First-principles data

DFT (PBE) run on Al4ISSe2 (Cm, #8) finished: first-shell ⟨d⟩ at the Al site = 3.437 Å
DFT (PBEsol) run on Al3N2P (P3m1, #156) (remark: doubtful: the result may have an error that comes from the set-up or the analysis) finished: first-shell ⟨d⟩ at the Al site = 2.022 Å
DFT (PBEsol) run on Al6PNAs4 (Pmm2) (remark: doubtful: the result may have an error that comes from the set-up or the analysis) finished: first-shell ⟨d⟩ at the Al site = 2.307 Å